Crystal, Symmetry, Method, Remark, Enthalpy of formation [eV atom⁻¹]
trigonal ordered Cs0.5K2.5As, "P3m1, No. 156", HSE06, doubtful: it includes the strain energy of another functional's geometry, -0.4